{"formula": "manganese phosphorus trisulfide (MnPS₃)", "case": "ultrathin sheet", "xc": "PBE", "max. atomic spin moment ms [μB]": 4.213}
{"formula": "w-BN", "sg": "P63mc", "case": "(11-20) surface, 5.1 Å film", "xc": "HSE03", "E_vac − E_VBM [eV]": 7.30}
{"formula": "fluorite-type magnesium fluoride", "xc": "PBE", "unit-cell edge length a [Å]": 5.004, "ρ [g/cm^3]": 3.303, "average nearest-neighbor distance [Å]": 2.167, "mean interatomic distance between magnesium and its 8 nearest neighbouring atoms [Å]": 2.167, "measured": "MgF2 (sellaite, P42/mnm): density = 3.18 g/cm³"}
{"formula": "BiSbSTe₂", "sg": "R3m", "xc": "PET-OMAD-S+D3(BJ) (machine-learned potential)", "min. optical phonon freq. at Γ (imag. as negative) [cm-1]": 47.60}